Simulation summary

Formula, Symmetry, Method, Compression modulus [GPa]
YGaC₃, #191, r²SCAN, 144